LiLa2FeO6 (space group #148) | PBEsol+DMFT (remark: not the ground state) | largest lasting moment of a d shell in the paramagnet 2.825 μB | largest instantaneous moment of a d shell 3.092 μB
Ba2LaRuS3O3 (space group #42) | PBEsol+DMFT | largest lasting moment of a d shell in the paramagnet 2.300 μB | largest instantaneous moment of a d shell 2.646 μB
FeRhSe2 (space group #115), substitutional Te impurity at the Se site (Te_Se), 12.5% Te | PBEsol+DMFT | largest lasting moment of a d shell in the paramagnet 1.303 μB | largest instantaneous moment of a d shell 2.289 μB
Ti6VRh5 (space group Cmmm) | PBEsol+DMFT | largest lasting moment of a d shell in the paramagnet 0.158 μB | largest instantaneous moment of a d shell 1.859 μB | mass enhancement of the quasiparticles 1.176
TaWV2S8 (space group #187), neutral S-on-vanadium antisite (S_V), 36-atom cell | PBEsol+DMFT | largest lasting moment of a d shell in the paramagnet 0.585 μB | largest instantaneous moment of a d shell 1.868 μB
TiNbAl6 (space group #123) | PBEsol+DMFT | largest lasting moment of a d shell in the paramagnet 0.190 μB | largest instantaneous moment of a d shell 1.721 μB | mass enhancement of the quasiparticles 1.103
V2W2CN3 (space group #42), substitutional O impurity at the N site (O_N) (next to 4 V and 2 W), 1 in 9 | PBEsol+DMFT | largest lasting moment of a d shell in the paramagnet 0.170 μB | largest instantaneous moment of a d shell 1.704 μB
Fe2PtPdNi2 (space group P4/mmm), (101) surface, 10.2 Å film | PBEsol+DMFT | largest lasting moment of a d shell in the paramagnet 2.865 μB | largest instantaneous moment of a d shell 2.977 μB
Mg6MnGa2 (space group P-62m), (10-10) surface, 13.9 Å film | PBEsol+DMFT (remark: not the ground state) | largest lasting moment of a d shell in the paramagnet 3.510 μB | largest instantaneous moment of a d shell 3.614 μB
CoC4N2H8O4 (space group C2/m), neutral C vacancy (3-fold site), 38-atom cell | PBEsol+DMFT | largest lasting moment of a d shell in the paramagnet 2.868 μB | largest instantaneous moment of a d shell 2.893 μB
CrPt7 (space group #225) | PBEsol+DMFT | largest lasting moment of a d shell in the paramagnet 4.026 μB | largest instantaneous moment of a d shell 4.161 μB
MnFe3Si4 (space group #146), substitutional Ga impurity at the Si site (Ga_Si) (next to 6 Fe, 1 Mn and 6 Si), 1 in 16 | PBEsol+DMFT | largest lasting moment of a d shell in the paramagnet 0.612 μB | largest instantaneous moment of a d shell 1.914 μB
Zr2Co3Al (10-10) surface (space group #194), 8.7 Å film | PBEsol+DMFT | largest lasting moment of a d shell in the paramagnet 0.460 μB | largest instantaneous moment of a d shell 1.490 μB | mass enhancement of the quasiparticles 1.369
MgFe6P4 (space group P-6m2) | PBEsol+DMFT | largest lasting moment of a d shell in the paramagnet 0.405 μB | largest instantaneous moment of a d shell 1.725 μB
Co5Ge3 (space group #193) | PBEsol+DMFT | largest lasting moment of a d shell in the paramagnet 0.430 μB | largest instantaneous moment of a d shell 1.440 μB
Fe5Ni6Ge (space group #71) | PBEsol+DMFT | largest lasting moment of a d shell in the paramagnet 2.168 μB | largest instantaneous moment of a d shell 2.546 μB
FeCo6P4 (space group #187) | PBEsol+DMFT (remark: not the ground state) | largest lasting moment of a d shell in the paramagnet 2.352 μB | largest instantaneous moment of a d shell 2.589 μB
Nb2Co3Cu (space group #40) | PBEsol+DMFT | largest lasting moment of a d shell in the paramagnet 0.442 μB | largest instantaneous moment of a d shell 1.775 μB | mass enhancement of the quasiparticles 1.508
LaLu2NiAl3Ge2 (space group #38) | PBEsol+DMFT | largest lasting moment of a d shell in the paramagnet 0.067 μB | largest instantaneous moment of a d shell 1.007 μB | mass enhancement of the quasiparticles 1.061
NbAgIn2 (space group #123), substitutional Li impurity at the Ag site (Li_Ag), 1 in 8 | PBEsol+DMFT | largest lasting moment of a d shell in the paramagnet 0.106 μB | largest instantaneous moment of a d shell 1.776 μB
ZrMn6Ge6 (space group #191), substitutional Ga impurity at the Ge site (Ga_Ge) (site 2 of 3), 16.7% Ga | PBEsol+DMFT | largest lasting moment of a d shell in the paramagnet 1.691 μB | largest instantaneous moment of a d shell 2.490 μB
VW (1 0 0) surface (space group #129), 9.2 Å film | PBEsol+DMFT | largest lasting moment of a d shell in the paramagnet 0.686 μB | largest instantaneous moment of a d shell 2.071 μB | mass enhancement of the quasiparticles 1.278
Ti2Ag (space group I4/mmm) | PBEsol+DMFT | largest lasting moment of a d shell in the paramagnet 0.110 μB | largest instantaneous moment of a d shell 1.681 μB
ScNiP (space group Pnma) | PBEsol+DMFT | largest lasting moment of a d shell in the paramagnet 0.040 μB | largest instantaneous moment of a d shell 0.978 μB | mass enhancement of the quasiparticles 1.106
CuFeSb, (11-20)-oriented film, about 8 Å thick, with Ag for the outermost Cu | PBEsol+DMFT | largest lasting moment of a d shell in the paramagnet 2.259 μB | largest instantaneous moment of a d shell 2.572 μB
L12-ordered CoPt3 | PBEsol+DMFT | largest lasting moment of a d shell in the paramagnet 1.762 μB | largest instantaneous moment of a d shell 1.987 μB
CuNb2O6 (space group P-1) | PBEsol+DMFT (remark: not the ground state) | largest lasting moment of a d shell in the paramagnet 0.845 μB | largest instantaneous moment of a d shell 0.941 μB
α-NiMoO4, substitutional Mg impurity at the Mo site (Mg_Mo) (site 1 of 2), 1 in 4 | PBEsol+DMFT | largest lasting moment of a d shell in the paramagnet 1.798 μB | largest instantaneous moment of a d shell 1.862 μB
MnNi2Al3 (space group #123) | PBEsol+DMFT | largest lasting moment of a d shell in the paramagnet 2.538 μB | largest instantaneous moment of a d shell 2.954 μB
TiVN (11-20) surface (space group #156), 8.7 Å film | PBEsol+DMFT | largest lasting moment of a d shell in the paramagnet 0.969 μB | largest instantaneous moment of a d shell 2.090 μB | mass enhancement of the quasiparticles 1.673
CsKNiC4N4 (space group #15) | PBEsol+DMFT | largest lasting moment of a d shell in the paramagnet 0.027 μB | largest instantaneous moment of a d shell 0.916 μB
VPd5Au2 (space group #139) | PBEsol+DMFT | largest lasting moment of a d shell in the paramagnet 1.271 μB | largest instantaneous moment of a d shell 2.210 μB | mass enhancement of the quasiparticles 1.831